compound & case & functional & remark & E(parent bulk) − E(monoclinic P21/c bulk) [meV per cation] \\
\hline
t-Hf$_{0.5}$Zr$_{0.5}$O$_2$ (101) slab in vacuum (P42/nmc, 8 cation layers) & 3.6 × 3.6 × 5.2 Å cell setting, Hf/Zr ordered in alternate layers, 4 O removed per 45 Å² of each surface and 2 F added per atom removed & r2SCAN+rVV10 & not checked against measurements & 94.9 \\